First-principles data

Compound  Space group  System  Theory  Phonon contribution to the basal-plane electrical resistivity at 300 K [uOhm cm]  300 K lattice-scattering resistivity along c [uOhm cm]  Dimensionless electron–phonon coupling λ$_{el}$-ph  Electron mean free path (EMFP) at 300 K [nm]  experiment
TiAl3-type InPd$_3$  I4/mmm, #139  -  DFT-PBEsol  5.175  3.782  0.127  25.34  -
WMo$_3$  P4/mmm, #123  -  DFT-PBEsol  6.030  6.484  0.383  12.39  -
Ta$_3$Mo  P4/mmm, #123  -  DFT-PBEsol  11.65  10.98  0.735  5.114  -
δ-AuSn  P6$_3$/mmc, #194  pressurized to 6 GPa  DFT-PBEsol  9.392  12.54  0.461  10.96  AuSn (nickel arsenide structure, P63/mmc) at ambient pressure: resistivity = 10 μΩ cm (298 K, approximate)
shandite-type Ni$_3$In$_2$S$_2$  -  -  DFT-r2SCAN  20.37  45.72  0.237  8.918  -
Nb$_2$SnC MAX phase  -  -  DFT-PBEsol  12.19  25.61  0.404  7.807  resistivity = 57.7 μΩ cm (211 MAX phase, 300 K), resistivity = 58 μΩ cm (300 K)
Ta2TiC3  P-3m1  -  DFT-PBEsol  15.82  14.90  0.576  5.797  -
Zr$_2$Ag  I4/mmm, #139  -  DFT-r2SCAN  27.97  21.39  0.337  7.524  -